Simulation summary

gas-phase reaction LaBr3 → LaBr2 + Br | PBE0-D3(BJ) | La-Br bond distance to the departing ligand in the reactant complex: 2.726 Å | cumulative Wiberg-Mayer bond order of the leaving ligand to the remaining fragment: 1.05 | relaxed force constant of the bond that breaks: 140 N/m | Q_Bader(L), L = leaving ligand, reactant geometry: -0.68 e | electronic bond dissociation energy without fragment relaxation: 465 kJ mol⁻¹